Computed values

crystal; case; theory; remark; result
amorphous In-Ga-Zn-O (In:Ga:Zn = 1:3:2); "O atom (bonded to 1 In, 1 Ga and 2 Zn; 2.87 Å from the defect) at interstitial H (charge +1; as a hydroxyl; nearest metals Ga at 2.4 Å, In at 2.5 Å, In at 2.5 Å, Zn at 2.7 Å and Ga at 2.9 Å)"; LAK on r²SCAN geometries; "such values missed their lab check; a learned potential made the glass"; ¹⁷O quadrupole coupling constant (C_Q) -3.43 MHz
amorphous In-Ga-Zn oxide (In:Ga:Zn = 1:3:6); "O atom (bonded to 1 In, 1 Ga and 2 Zn; 3.37 Å from the defect) at interstitial H (charge +1; as a hydroxyl; nearest metals Ga at 2.4 Å, Zn at 2.6 Å, Zn at 2.6 Å, Ga at 2.8 Å and Zn at 3.1 Å)"; HSE06 on r²SCAN geometries; "such values missed their lab check; a learned potential made the glass"; ¹⁷O quadrupole coupling constant (C_Q) 1.91 MHz
non-crystalline Ga-Zn oxide of metal composition Ga:Zn = 5:1; "O atom (bonded to 3 Ga; 3.99 Å from the defect) at an O vacancy (charge 0; the missing O was bonded to 3 Ga and 1 Zn; nearest metals Ga at 1.6 Å, Ga at 1.8 Å, Ga at 2.1 Å, Zn at 2.7 Å and Ga at 3.5 Å)"; LAK on r²SCAN geometries; "such values missed their lab check; a learned potential made the glass"; ¹⁷O quadrupole coupling constant (C_Q) 4.27 MHz
amorphous In-Ga-Zn oxide (In:Ga:Zn = 3:1:1); "O atom (bonded to 2 In and 1 Zn; 3.88 Å from the defect) at an O vacancy (charge +2; the missing O was bonded to 3 In and 1 Zn; nearest metals In at 2.2 Å, In at 2.4 Å, Zn at 2.7 Å, In at 2.7 Å and Zn at 2.9 Å)"; LAK on r²SCAN geometries; "such values missed their lab check; a learned potential made the glass"; ¹⁷O quadrupole coupling constant (C_Q) 5.59 MHz
non-crystalline In-Zn oxide of metal composition In:Zn = 2:1; "O atom (bonded to 1 In and 3 Zn; 3.52 Å from the defect) at an O vacancy with one H 3.7 Å away (charge -1; as H on metal; the missing O was bonded to 1 In and 2 Zn; the metals nearest to the vacant site are Zn at 1.7 Å, In at 1.8 Å, Zn at 1.8 Å, Zn at 3.0 Å and In at 3.4 Å)"; LAK on r²SCAN geometries; "such values missed their lab check; a learned potential made the glass; it may ionize in a larger cell; metals trap two of the electrons, and in HSE06 such forms are almost never as stable as charge +1"; ¹⁷O quadrupole coupling constant (C_Q) -2.68 MHz
non-crystalline In-Zn oxide of metal composition In:Zn = 5:1; O atom (bonded to 3 In at 2.00 to 2.21 Å), sample 5, generated by quenching, no defect introduced; r²SCAN with semicore states; "such values missed their lab check; a learned potential made the glass"; ¹⁷O quadrupole coupling constant (C_Q) 4.38 MHz
glassy Ga2O3; O atom (bonded to 3 Ga at 1.83 to 1.93 Å), sample 7, generated by quenching, no defect introduced; r²SCAN with semicore states; "such values missed their lab check; a learned potential made the glass"; ¹⁷O quadrupole coupling constant (C_Q) 5.55 MHz
non-crystalline Ga-Zn oxide of metal composition Ga:Zn = 1:1; O atom (bonded to 1 Ga and 2 Zn at 1.87 to 1.99 Å), sample 5, generated by quenching, no defect introduced; LAK on r²SCAN geometries; "such values missed their lab check; a learned potential made the glass"; ¹⁷O quadrupole coupling constant (C_Q) -4.13 MHz
amorphous In-Ga-Zn-O (In:Ga:Zn = 3:2:1); "O atom (bonded to 2 In and 1 Ga; to 3 In without the defect; 2.74 Å from the defect) at an O vacancy holding two H (charge 0; as two H on metals; the missing O was bonded to 2 In, 1 Ga and 1 Zn; nearest metals Zn at 1.7 Å, Ga at 2.0 Å, In at 2.8 Å, In at 2.8 Å and In at 3.2 Å)"; r2SCAN; "such values missed their lab check; a learned potential made the glass; includes a lasting rearrangement of the glass"; "¹⁷O quadrupole coupling constant (C_Q) 5.53 MHz; electric-field-gradient (EFG) asymmetry η 0.20"
non-crystalline In-Ga oxide of metal composition In:Ga = 2:1; "O atom (bonded to 3 In; 3.81 Å from the defect) at two interstitial H from a split H2 (charge 0; as one H on metal and a hydroxyl; the metals nearest to either H are In at 1.8 Å, Ga at 2.6 Å, In at 2.7 Å, In at 2.7 Å and In at 2.8 Å)"; LAK on r²SCAN geometries; "such values missed their lab check; a learned potential made the glass"; ¹⁷O quadrupole coupling constant (C_Q) 4.90 MHz
amorphous In-Ga-Zn-O (In:Ga:Zn = 5:1:6); "O atom (bonded to 2 In and 2 Zn; 3.04 Å from the defect) at an O vacancy holding one H (charge +1; as H on metal; the missing O was bonded to 3 In; nearest metals In at 2.1 Å, In at 2.3 Å, In at 2.5 Å, Zn at 3.4 Å and In at 3.5 Å)"; LAK on r²SCAN geometries; "such values missed their lab check; a learned potential made the glass; the sign means little, as η is near 1"; ¹⁷O quadrupole coupling constant (C_Q) 2.53 MHz
non-crystalline Ga-Zn oxide of metal composition Ga:Zn = 2:1; O atom (bonded to 1 Ga and 2 Zn at 1.83 to 2.00 Å), sample 4, generated by quenching, no defect introduced; LAK on r²SCAN geometries; "such values missed their lab check; a learned potential made the glass"; ¹⁷O quadrupole coupling constant (C_Q) -3.48 MHz
non-crystalline In-Ga oxide of metal composition In:Ga = 1:1; "O atom (bonded to 1 In and 2 Ga; 3.50 Å from the defect) at interstitial H (charge +1; as a hydroxyl; nearest metals Ga at 2.4 Å, Ga at 2.7 Å, In at 2.8 Å, In at 2.8 Å and In at 2.8 Å)"; LAK on r²SCAN geometries; "such values missed their lab check; a learned potential made the glass"; ¹⁷O quadrupole coupling constant (C_Q) 4.80 MHz
amorphous In-Ga-Zn-O (In:Ga:Zn = 4:1:1); "O atom (bonded to 4 In; 3.61 Å from the defect) at an O vacancy holding one H (charge -1; as H on metal; the missing O was bonded to 4 In; nearest metals In at 1.9 Å, In at 1.9 Å, In at 2.2 Å, In at 2.7 Å and In at 3.9 Å)"; LAK on r²SCAN geometries; "such values missed their lab check; a learned potential made the glass; it may ionize in a larger cell; metals trap two of the electrons, and in HSE06 such forms are almost never as stable as charge +1"; ¹⁷O quadrupole coupling constant (C_Q) 1.76 MHz
amorphous In-Ga-Zn-O (In:Ga:Zn = 2:1:3); "O atom (bonded to 1 In, 1 Ga and 1 Zn; 2.80 Å from the defect) at an O vacancy (charge +2; the missing O was bonded to 2 In and 2 Zn; nearest metals In at 2.3 Å, In at 2.6 Å, Zn at 2.7 Å, Zn at 3.0 Å and Zn at 3.1 Å)"; LAK on r²SCAN geometries; "such values missed their lab check; a learned potential made the glass"; ¹⁷O quadrupole coupling constant (C_Q) 5.00 MHz
amorphous In-Ga-Zn oxide (In:Ga:Zn = 5:1:3); "O atom (neighbours Zn at 2.01 Å (which has 4 O), In at 2.09 Å (5 O), Zn at 2.15 Å (5 O), In at 2.15 Å (5 O); 2.88 Å from the defect) at interstitial H (charge -1; as H on metal; nearest metals In at 1.8 Å, In at 1.9 Å, Zn at 2.8 Å, Ga at 2.9 Å and Zn at 3.2 Å)"; HSE06 on r²SCAN geometries; "such values missed their lab check; a learned potential made the glass; usually not the lowest form at this charge"; "¹⁷O quadrupole coupling constant (C_Q) -2.39 MHz; electric-field-gradient (EFG) asymmetry η 0.64"
non-crystalline In-Ga oxide of metal composition In:Ga = 1:2; "O atom (bonded to 1 In and 2 Ga; 3.44 Å from the defect) at interstitial H (charge -1; as H on metal; nearest metals Ga at 1.7 Å, In at 1.9 Å, In at 2.4 Å, Ga at 2.9 Å and Ga at 3.4 Å)"; LAK on r²SCAN geometries; "such values missed their lab check; a learned potential made the glass; usually not the lowest form at this charge"; ¹⁷O quadrupole coupling constant (C_Q) 4.63 MHz
amorphous In-Ga-Zn-O (In:Ga:Zn = 1:2:1); "O atom (bonded to 1 In, 1 Ga and 1 Zn; 3.92 Å from the defect) at an O vacancy with one H 3.9 Å away (charge -1; as H on metal; the missing O was bonded to 1 In and 2 Ga; the metals nearest to the vacant site are In at 1.4 Å, Ga at 1.7 Å, Zn at 2.2 Å, Ga at 2.8 Å and Zn at 3.6 Å)"; LAK on r²SCAN geometries; "such values missed their lab check; a learned potential made the glass; metals trap two of the electrons, and in HSE06 such forms are almost never as stable as charge +1; the sign means little, as η is near 1"; ¹⁷O quadrupole coupling constant (C_Q) -3.20 MHz
non-crystalline In-Ga oxide of metal composition In:Ga = 1:5; "O atom (bonded to 3 Ga; 2.58 Å from the defect) at interstitial H (charge -1; as H on metal; nearest metals Ga at 1.6 Å, Ga at 1.7 Å, Ga at 2.7 Å, Ga at 3.1 Å and Ga at 3.1 Å)"; r2SCAN; "such values missed their lab check; a learned potential made the glass; usually not the lowest form at this charge"; "¹⁷O quadrupole coupling constant (C_Q) 4.22 MHz; electric-field-gradient (EFG) asymmetry η 0.52"
non-crystalline In-Ga oxide of metal composition In:Ga = 3:1; "O atom (bonded to 2 In and 1 Ga; 3.00 Å from the defect) at an O vacancy with one H 2.3 Å away (charge -1; as H on metal; the missing O was bonded to 4 In; the metals nearest to the vacant site are Ga at 1.6 Å, In at 2.2 Å, In at 2.3 Å, In at 2.6 Å and In at 3.7 Å)"; HSE06 on r²SCAN geometries; "such values missed their lab check; a learned potential made the glass; it may ionize in a larger cell; metals trap two of the electrons, and in HSE06 such forms are almost never as stable as charge +1"; ¹⁷O quadrupole coupling constant (C_Q) 4.11 MHz
amorphous In-Ga-Zn-O (In:Ga:Zn = 2:3:1); "O atom (bonded to 1 In and 2 Ga; 3.40 Å from the defect) at an O vacancy holding one H (charge -1; as H on metal; the missing O was bonded to 1 In, 2 Ga and 1 Zn; nearest metals In at 1.6 Å, Ga at 2.0 Å, Ga at 2.1 Å, Zn at 2.7 Å and Ga at 3.5 Å)"; HSE06 on r²SCAN geometries; "such values missed their lab check; a learned potential made the glass; it may ionize in a larger cell; metals trap two of the electrons, and in HSE06 such forms are almost never as stable as charge +1"; ¹⁷O quadrupole coupling constant (C_Q) 5.01 MHz
amorphous In-Ga-Zn-O (In:Ga:Zn = 1:4:1); "O atom (bonded to 3 Ga; 2.78 Å from the defect) at interstitial H (charge +1; as a hydroxyl; nearest metals Ga at 2.3 Å, Ga at 2.4 Å, Ga at 2.7 Å, Ga at 3.0 Å and Ga at 3.0 Å)"; r2SCAN; "such values missed their lab check; a learned potential made the glass"; "¹⁷O quadrupole coupling constant (C_Q) 4.28 MHz; electric-field-gradient (EFG) asymmetry η 0.47"
non-crystalline In-Zn oxide of metal composition In:Zn = 1:2; "O atom (bonded to 1 In and 3 Zn; 2.93 Å from the defect) at interstitial H (charge -1; as H on metal; nearest metals Zn at 1.8 Å, In at 1.9 Å, In at 2.3 Å, Zn at 2.8 Å and Zn at 3.2 Å)"; r2SCAN; "such values missed their lab check; a learned potential made the glass; usually not the lowest form at this charge; includes a lasting rearrangement of the glass; the sign means little, as η is near 1"; "¹⁷O quadrupole coupling constant (C_Q) -1.20 MHz; electric-field-gradient (EFG) asymmetry η 0.90"
amorphous Ga-Zn oxide (Ga:Zn = 1:5); "O atom (bonded to 4 Zn; 3.17 Å from the defect) at an O vacancy (charge 0; the missing O was bonded to 4 Zn; nearest metals Zn at 1.3 Å, Zn at 1.7 Å, Zn at 1.8 Å, Zn at 2.9 Å and Zn at 3.5 Å)"; LAK on r²SCAN geometries; "such values missed their lab check; a learned potential made the glass"; ¹⁷O quadrupole coupling constant (C_Q) -3.06 MHz